First-principles data

rutile SnO2 (P42/mnm), Mn on Sn's site, charge 0, spin 3/2, about D2h symmetry, nucleus: Sn with 6 O at 2.06 to 2.09 Å, 3.69 Å from the atom with the most spin, mean of 4 alike by r2SCAN on HSE06 geometries (remark: the isotropic part lacks core polarization) → a_iso(¹¹⁹Sn) -22.2 MHz, anisotropic part (A∥ − a)/2 of the ¹¹⁹Sn hyperfine interaction -0.85 MHz